Calculated properties

| crystal | system | theory | remark | portion of the band attributable to the stated motion [%] |
|---|---|---|---|---|
| pristine Mo(110) slab | band of the skeletal bend at Si bonded to three C and three Mo (mixed with the Mo-C stretch of CH3 bonded to Mo and Si; symmetric Mo-Si stretch of Si bonded to three C and three Mo; one mode per cell) at the reacting site after the step SiMe3(NMe2) → SiMe3* + NMe2*, 1.1 nm² surface cell | r2SCAN+rVV10 | the product may have lower forms | 32 |
| SiO₂ (amorphous, surface OH: 4.1 nm⁻²) | band of the Hf-O stretch of OH bonded to Hf (mixed with the motion of the slab's own bonds; the higher in wavenumber of 2 such; one mode per cell) at the reacting site before the step O-H* + O-Hf(OH)3* → (O)2Hf(OH)2* + H2O (earlier: HfCl4 binds at O-H and loses Cl as HCl, then H2O replaces the grafted group's Cl with OH, releasing HCl (three times)), 1.5 nm² surface cell | r2SCAN+rVV10 | one small patch, and a learned potential made the glass; less sure, as it couples to atoms that were held | 62 |
| α-Al₂O₃(0001) (hydroxylated, bridging OH: 15.3 nm⁻²) | band of the bend of OH bonded to two Al (mixed with the antisymmetric Mo-F stretch of F bonded to Mo; the 7th highest in wavenumber of 7 such; one mode per cell) at the reacting site before the step O-H* + (O)2MoF4* → (O)3MoF3* + HF (earlier: MoF6 binds at O-H and loses F as HF, then the grafted group loses F as HF to another O-H), 1.4 nm² surface cell | r2SCAN+rVV10 | less sure, as it couples to atoms that were held | 31 |
| bare Ru(0001) | band of the skeletal bend at W bonded to five F and three Ru (mixed with the Ru-F stretch of F bonded to Ru and W; the higher in wavenumber of 2 such; one mode per cell) at the reacting site after the step WF6 → WF5* + F*, 1.0 nm² cell | r2SCAN+rVV10 | the product may have lower forms | 46 |
| pristine Rh(111) slab | band of the skeletal bend at CH bonded to two C and Rh (mixed with the antisymmetric Rh-C stretch of CH bonded to two C and Rh; Rh-C stretch of CH bonded to two C and Rh; the 3rd highest in wavenumber of 3 such; one mode per cell) at the reacting site before the step C5H5* + H* → CpH (earlier: CpH dissociates at a bond to H), 1.0 nm² surface cell | r2SCAN+rVV10 | - | 35 |
| clean Si(001)-2×1 | band of the antisymmetric Si-C stretch of C bonded to four Si (mixed with the bend of SiH bonded to C and two Si; skeletal bend at C bonded to four Si; one mode per cell) at the reacting site after the step SiH2Cl2(g) → SiHCl2* + H* (at the two atoms of one dimer (bare Si and bare C)), 2.4 nm² cell | r2SCAN+rVV10 | the product may have lower forms; less sure, as it couples to atoms that were held | 56 |
| β-Si₃N₄(0001) with 6.0 NH₂/nm² and 6.0 NH/nm² | band of the bend of NH bonded to two Si (mixed with the antisymmetric Si-N stretch of NH bonded to two Si; the higher in wavenumber of 2 such; 2 modes per cell) at the reacting site after the step Mo(CO)6 → Mo(CO)5* + CO, 1.5 nm² surface cell | r2SCAN+rVV10 | the product may have lower forms | 79 |
| amorphous InGaZnO4 with 6.9 OH per nm² | band of the bend of OH bonded to two Zn (mixed with the bend of OH bonded to Ga; the higher in wavenumber of 2 such; one mode per cell) at the reacting site before the step O-H* + O-SiH3* → (O)2SiH2* + H2 (earlier: SiH3(NiPr2) binds at O-H and loses NiPr2 as HNiPr2), 1.2 nm² cell | r2SCAN+rVV10 | one small patch, and a learned potential made the glass | 63 |
| bare Ir(111) | band of the antisymmetric deformation of CH3 bonded to N (mixed with the umbrella of CH3 bonded to N; the lower in wavenumber of 2 such; one mode per cell) at the reacting site after the step Hf(NMe2)4 → Hf(NMe2)3* + NMe2*, 1.0 nm² cell | r2SCAN+rVV10 | the product may have lower forms | 67 |